Within r2SCAN, a neutral niobium interstitial (Nb_{i}) in Cs5Nb2S4Br9 [Immm, No. 71] (relative to the pure elements, supercell of 40 atoms) is found to have a formation energy of -0.23 eV. Within HSE06, neutral antisite tantalum on the hafnium sublattice (Ta_{Hf}) in HfTa2C2 [Immm, No. 71] (relative to the pure elements, supercell of 35 atoms) (remark: doubtful: it includes the strain energy of another functional's geometry) is found to have a formation energy of 0.71 eV. Within optB88-vdW, a neutral cadmium interstitial (Cd_{i}) in CsCdZn3As3 [Pmm2, No. 25] (relative to the pure elements, supercell of 32 atoms) (remark: doubtful: it includes the strain energy of another functional's geometry) is found to have a formation energy of 2.17 eV. Within PBEsol, a neutral silicon monovacancy (V_{Si}) in LaPd2Al4Si [P4/nmm, No. 129] (relative to the pure elements, supercell of 32 atoms) is found to have a formation energy of 2.43 eV. Within r²SCAN+rVV10, a neutral chromium monovacancy (V_{Cr}) in NbCr [Pm-3m, No. 221] (Cr-rich case, periodic cell with 32 atoms) is found to have a formation energy of 1.78 eV. Within r²SCAN+D3(BJ), neutral antisite gallium on the arsenic sublattice (Ga_{As}) (next to 2 Al, 1 Ga and 1 In) in InGaAlAs3 [C2, No. 5] (relative to the pure elements, supercell of 36 atoms) is found to have a formation energy of 2.71 eV. A neutral strontium monovacancy (V_{Sr}) (next to 4 S and 2 Se) in ordered SrS0.2Se0.8 [I4/mmm, No. 139] (relative to the pure elements, supercell of 30 atoms) was studied in HSE06 (remark: doubtful: it includes the strain energy of another functional's geometry), where its formation energy equals 7.82 eV. Neutral antisite selenium on the sodium sublattice (Se_{Na}) (site 2 of 2) in Na2BeGeSe4 [I-4, No. 82] (relative to the pure elements, supercell of 32 atoms) was studied in r²SCAN+rVV10 (remark: doubtful), where its formation energy equals 4.10 eV. A neutral strontium interstitial (Sr_{i}) in SrGa2O4 [I-42d, No. 122] (relative to the pure elements, supercell of 28 atoms) was studied in HSE06 (remark: doubtful: it includes the strain energy of another functional's geometry), where its formation energy equals 2.98 eV. Within PBEsol, a neutral aluminum monovacancy (V_{Al}) (site 2 of 2) in Ga2AlP3 [P3m1, No. 156] (relative to the pure elements, supercell of 36 atoms) is found to have a formation energy of 4.80 eV. A neutral arsenic monovacancy (V_{As}) in ordered In0.5Ga0.5As0.25Sb0.75 [Amm2, No. 38] (relative to the pure elements, supercell of 32 atoms) was studied in HSE06 (remark: doubtful: it includes the strain energy of another functional's geometry), where its formation energy equals 2.67 eV. A neutral F interstitial in Na3Ba3PBi2 [P31m] (27-atom cell, from the pure elements) was studied in LDA (remark: doubtful: it includes the strain energy of another functional's geometry), where its formation energy equals -4.40 eV. Within r2SCAN, a neutral lead monovacancy (V_{Pb}) (next to 3 S and 3 Se) in ordered PbS0.4Se0.6 [C2/m, No. 12] (relative to the pure elements, supercell of 30 atoms) is found to have a formation energy of 2.47 eV. Within r2SCAN, a neutral manganese monovacancy (V_{Mn}) in TaNbMoMn [F-43m, No. 216] (relative to the pure elements, supercell of 32 atoms) is found to have a formation energy of 2.71 eV. Within r2SCAN, a neutral P vacancy in Ba4SnP [P4/mmm] (24-atom cell, from the pure elements) is found to have a formation energy of 3.60 eV. Within r2SCAN, neutral interstitial hydrogen (H_{i}) in MgSc2InN [P4/mmm, No. 123] (relative to the pure elements, supercell of 30 atoms) is found to have a formation energy of 0.23 eV.